Computed values

crystal & case & method & remark & result \\
\hline
Ru(0001) fully covered with fcc-site H & surface Ru atom (bonded to 2 H and 9 Ru, and to N of the adsorbate; 0.1 Å above the adsorbate-free surface's top heavy atom; one of 2 alike) beside intact adsorbed NH2, adsorbate coverage of 0.99 per nm² & PBEsol ΔSCF on r2SCAN+rVV10 geometries & at best metastable, as a reacted form is lower; a bond of the surface opens & ruthenium 3d5/2 electron binding energy below the Fermi level after calibration against a single experimental peak 279.98 eV; XPS chemical shift of Ru 3d5/2 from the substrate component -0.01 eV \\
clean (110)-oriented RuAl surface & surface Ru atom (bonded to H, 6 Al and 4 Ru; 0.1 Å above the adsorbate-free surface's top heavy atom) beside reacted MeSH (split into CH3S (on Ru) and H (on Ru)), adsorbate coverage of 1.00 per nm² & r2SCAN ΔSCF on r2SCAN+rVV10 geometries & its lab check passed, but had no case like this; its calibration, in a metal, may not carry over; other products may be lower & ruthenium 3d5/2 electron binding energy below the Fermi level after calibration against a single experimental peak 278.62 eV \\